DFT results

[GGA-PBEsol] NbW₃ (space group Fm3̄m, No. 225): volume per atom = 16.0 Å^3/atom
[GGA-PBEsol] wurtzite cadmium selenide, under 1 GPa pressure: lattice parameter along the a axis = 4.281 Å, unit-cell edge length c = 6.990 Å, density ρ = 5.729 g/cm³, nearest-neighbor distance averaged over all atoms = 2.620 Å, minimum first-shell distance around Se = 2.620 Å, first-shell Se bond distance (max.) = 2.625 Å; vs measured: CdSe (P63mc) at ambient pressure: a = 6.05 Å; CdSe (cadmoselite, wurtzite type, P63mc) at ambient pressure: density 5.66 g/cm³ (X-ray density)